{"formula": "interstitial H in amorphous In-Ga-Zn oxide (In:Ga:Zn = 4:1:1)", "case": "174-atom sample no. 6, Fermi level at the conduction band minimum, against ½H2", "xc": "HISS", "remark": "a learned potential made the glass; not checked against measurements; includes a lasting rearrangement of the glass", "energy of formation at the most favourable site as a hydroxyl group with two neighbouring trapped electrons (charge -1) [eV]": -1.01}
{"formula": "Ir", "sg": "Fm-3m, cubic", "case": "rhenium on the iridium sublattice at the γus configuration for (111) slip by 1/6[11-2]", "xc": "r2SCAN meta-GGA", "Bader charge on Re at the site closest to the fault plane [e]": 0.81, "nearest-neighbor distance of Re on the site nearest the fault plane [Å]": 2.664, "Bader charge on Re in the bulk-like region far from the fault [e]": 0.83, "distance between Re and its closest neighboring atom, far from the fault [Å]": 2.698, "relaxation volume at a bulk-like site far from the fault plane [Å3]": 0.3}